DFT results

We ran DFT-r2SCAN on H interstitial in amorphous In-Ga-O (In:Ga = 1:5) (q = -1, d(H–Ga) = 1.58 Å, 2.11 Å, d_min(H···O) = 2.34 Å) (remark: a learned potential made the glass; this method's wavenumbers just missed their lab check) and found that its maximum harmonic vibrational wavenumber of H is 1892 cm-1 and its net Bader charge of H is -0.47 e.
When oxygen vacancy occupied by one hydrogen atom in low-density amorphous InGaZnO4 (ρ = 5.53 g/cm³) (q = +1, d(H–In) = 1.91 Å, 1.96 Å, d_min(H···O) = 2.85 Å) is calculated with DFT-r2SCAN (remark: a learned potential made the glass; this method's wavenumbers just missed their lab check), the maximum harmonic vibrational wavenumber of H is 1364 cm-1 and the net Bader charge of H is -0.44 e.